Simulation summary

compound; system; theory; remark; result
non-crystalline In-Zn oxide of metal composition In:Zn = 5:1; "In atom (bonded to 6 O; to 5 O without the defect; 3.84 Å from the defect) at an O vacancy holding one H (charge -1; as H on metal; the missing O was bonded to 3 In; nearest metals In at 1.7 Å, In at 2.0 Å, In at 2.3 Å, In at 2.9 Å and Zn at 3.4 Å)"; LAK on r2SCAN geometries; "such values missed their lab check, which had only other elements; a learned potential made the glass; the structure isn't a minimum in HSE06; it may ionize in a larger cell; metals trap two of the electrons, and in HSE06 such forms are almost never as stable as charge +1"; ¹¹⁵In NQCC (C_Q) -166 MHz
amorphous In-Zn oxide (In:Zn = 1:2); "In atom (bonded to 5 O; 3.65 Å from the defect) at an O vacancy holding one H (charge -1; as H on metal; the missing O was bonded to 3 Zn; nearest metals Zn at 1.7 Å, Zn at 1.7 Å, Zn at 2.8 Å, Zn at 3.1 Å and In at 3.1 Å)"; DFT (r2SCAN); "such values missed their lab check, which had only other elements; a learned potential made the glass; it may ionize in a larger cell; metals trap two of the electrons, and in HSE06 such forms are almost never as stable as charge +1; includes a lasting rearrangement of the glass; the sign means little, as η is near 1"; "¹¹⁵In NQCC (C_Q) -277 MHz; electric-field-gradient (EFG) asymmetry η 0.93"
amorphous In-Ga-Zn oxide (In:Ga:Zn = 3:2:1); In atom (bonded to 6 O at 2.10 to 2.37 Å), defect-free, quenched sample 3; r2SCAN with semicore states; "such values missed their lab check, which had only other elements; a learned potential made the glass"; ¹¹⁵In NQCC (C_Q) 166 MHz
non-crystalline In-Ga oxide of metal composition In:Ga = 1:2; In atom (bonded to 5 O at 2.09 to 2.19 Å), sample 8, generated by quenching, no defect introduced; LAK on r2SCAN geometries; "such values missed their lab check, which had only other elements; a learned potential made the glass"; ¹¹⁵In NQCC (C_Q) 66 MHz
non-crystalline In-Ga oxide of metal composition In:Ga = 3:1; In atom (bonded to 6 O at 2.06 to 2.59 Å), sample 7, generated by quenching, no defect introduced; LAK on r2SCAN geometries; "such values missed their lab check, which had only other elements; a learned potential made the glass"; ¹¹⁵In NQCC (C_Q) -242 MHz
non-crystalline In-Ga oxide of metal composition In:Ga = 1:1; "In atom (with a share of the trapped electrons; neighbours O at 2.05, 2.23, 2.31 and 2.41 Å; nearest metal In at 2.70 Å; 3.71 Å from the defect) at interstitial H (charge -1; as a hydroxyl; nearest metals Ga at 2.3 Å, Ga at 2.6 Å, In at 2.6 Å, In at 2.9 Å and Ga at 3.1 Å)"; DFT (r2SCAN); "such values missed their lab check, which had only other elements; a learned potential made the glass; metals trap two of the electrons, and in HSE06 such forms are almost never as stable as charge +1; includes a lasting rearrangement of the glass"; "¹¹⁵In NQCC (C_Q) -450 MHz; electric-field-gradient (EFG) asymmetry η 0.41"
non-crystalline In–Ga–Zn oxide with [In]:[Ga]:[Zn] = 2:1:2; "In atom (bonded to 5 O; 3.57 Å from the defect) at interstitial H (charge -1; as a hydroxyl; nearest metals In at 2.7 Å, Zn at 2.7 Å, Zn at 2.7 Å, Ga at 2.9 Å and Zn at 3.0 Å)"; LAK on r2SCAN geometries; "such values missed their lab check, which had only other elements; a learned potential made the glass; metals trap two of the electrons, and in HSE06 such forms are almost never as stable as charge +1; includes a lasting rearrangement of the glass"; ¹¹⁵In NQCC (C_Q) 101 MHz
non-crystalline In–Ga–Zn oxide with [In]:[Ga]:[Zn] = 2:1:3; "In atom (bonded to 6 O; 2.72 Å from the defect) at an O vacancy (charge +2; the missing O was bonded to 2 In and 2 Zn; nearest metals Zn at 1.8 Å, In at 2.6 Å, Zn at 2.6 Å, In at 2.7 Å and In at 3.4 Å)"; HSE06 on r2SCAN geometries; "such values missed their lab check, which had only other elements; a learned potential made the glass; includes a lasting rearrangement of the glass"; ¹¹⁵In NQCC (C_Q) -170 MHz
non-crystalline In-Zn oxide of metal composition In:Zn = 2:1; "In atom (bonded to 6 O; 3.42 Å from the defect) at interstitial H (charge -1; as H on metal; nearest metals Zn at 1.6 Å, Zn at 2.4 Å, In at 2.7 Å, In at 3.3 Å and In at 3.4 Å)"; HSE06 on r2SCAN geometries; "such values missed their lab check, which had only other elements; a learned potential made the glass; usually not the lowest form at this charge"; ¹¹⁵In NQCC (C_Q) -203 MHz
non-crystalline In–Ga–Zn oxide with [In]:[Ga]:[Zn] = 5:1:6; "In atom (bonded to 5 O; 3.05 Å from the defect) at interstitial H (charge -1; as a hydroxyl; nearest metals Zn at 2.4 Å, In at 2.4 Å, Zn at 2.4 Å, In at 2.5 Å and Zn at 2.9 Å)"; DFT (r2SCAN); "such values missed their lab check, which had only other elements; a learned potential made the glass; the structure isn't a minimum in HSE06; it may ionize in a larger cell; metals trap two of the electrons, and in HSE06 such forms are almost never as stable as charge +1"; "¹¹⁵In NQCC (C_Q) 205 MHz; electric-field-gradient (EFG) asymmetry η 0.67"
amorphous InGaZnO4; "In atom (bonded to 6 O; 3.20 Å from the defect) at an O vacancy with one H 2.7 Å away (charge -1; as H on metal; the missing O was bonded to 1 In and 3 Zn; the metals nearest to the vacant site are In at 1.4 Å, Zn at 2.2 Å, Zn at 2.4 Å, Zn at 3.0 Å and In at 3.2 Å)"; DFT (r2SCAN); "such values missed their lab check, which had only other elements; a learned potential made the glass; metals trap two of the electrons, and in HSE06 such forms are almost never as stable as charge +1; includes a lasting rearrangement of the glass"; "¹¹⁵In NQCC (C_Q) -117 MHz; electric-field-gradient (EFG) asymmetry η 0.64"
non-crystalline In-Zn oxide of metal composition In:Zn = 1:5; "In atom (bonded to 4 O; 3.31 Å from the defect) at an O vacancy (charge +2; the missing O was bonded to 2 In and 2 Zn; nearest metals In at 2.2 Å, Zn at 2.2 Å, In at 2.4 Å, Zn at 2.5 Å and Zn at 3.2 Å)"; HSE06 on r2SCAN geometries; "such values missed their lab check, which had only other elements; a learned potential made the glass; the structure isn't a minimum in HSE06; the sign means little, as η is near 1"; ¹¹⁵In NQCC (C_Q) 180 MHz
non-crystalline In-Zn oxide of metal composition In:Zn = 1:1; "In atom (bonded to 5 O; 3.95 Å from the defect) at interstitial H (charge -1; as a hydroxyl; nearest metals Zn at 2.5 Å, In at 2.6 Å, In at 2.8 Å, Zn at 2.8 Å and In at 3.5 Å)"; LAK on r2SCAN geometries; "such values missed their lab check, which had only other elements; a learned potential made the glass; it may ionize in a larger cell; metals trap two of the electrons, and in HSE06 such forms are almost never as stable as charge +1; includes a lasting rearrangement of the glass"; ¹¹⁵In NQCC (C_Q) 169 MHz
non-crystalline In–Ga–Zn oxide with [In]:[Ga]:[Zn] = 2:3:1; "In atom (bonded to 5 O and 1 H; to 6 O without the defect; 2.31 Å from the defect) at an O vacancy holding one H (charge +1; as H on metal; the missing O was bonded to 2 In and 2 Ga; nearest metals Ga at 1.9 Å, In at 2.3 Å, Ga at 2.5 Å, In at 2.8 Å and Ga at 3.6 Å)"; DFT (r2SCAN); "such values missed their lab check, which had only other elements; a learned potential made the glass; the sign means little, as η is near 1"; "¹¹⁵In NQCC (C_Q) 167 MHz; electric-field-gradient (EFG) asymmetry η 0.95"
non-crystalline In-Ga oxide of metal composition In:Ga = 2:1; "In atom (bonded to 5 O; 3.01 Å from the defect) at an O vacancy (charge 0; the missing O was bonded to 2 In and 1 Ga; nearest metals Ga at 1.7 Å, In at 1.9 Å, In at 2.4 Å, In at 3.0 Å and Ga at 3.1 Å)"; DFT (r2SCAN); "such values missed their lab check, which had only other elements; a learned potential made the glass; the sign means little, as η is near 1"; "¹¹⁵In NQCC (C_Q) -210 MHz; electric-field-gradient (EFG) asymmetry η 0.92"
amorphous-phase In2O3; "In atom (bonded to 6 O; 3.81 Å from the defect) at interstitial H (charge +1; as a hydroxyl; nearest metals In at 2.4 Å, In at 2.7 Å, In at 2.8 Å, In at 2.9 Å and In at 3.7 Å)"; HSE06 on r2SCAN geometries; "such values missed their lab check, which had only other elements; a learned potential made the glass"; ¹¹⁵In NQCC (C_Q) 176 MHz